Calculated properties

compound, symmetry, system, method, remark, total magnetic moment per atom [Bohr magnetons per atom], measured
SnNiPF, P4/mmm, at 4 GPa, GGA-PBEsol, -, 0.18, -
CuVS2, "P-3m1, No. 164", -, LDA, not the ground state, 0.46, -
CuFeSe2O8, "C2/m, No. 12", -, PBE+U, -, 0.00, -
CrNbN2, "P-6m2, No. 187", spins antiparallel between neighbouring (10-10) planes, GGA-PBE, -, 0.00, -
CoPd, "R-3m, No. 166", +1% uniaxial strain parallel to [0001], GGA-PBEsol, -, 1.08, "unstrained CoPd (Fm-3m): saturation moment per atom = 1.16 μB (extrapolated to 0 K and infinite field, magnetic induction)"
MnFeOS, "Pm, No. 6", -, GGA-PBE, -, 0.00, -
KCrF4, "Fd-3m, No. 227", -, r²SCAN, -, 0.50, -
HfTi2VO8, P2, -1% uniaxial strain along [010], LDA, -, 0.08, -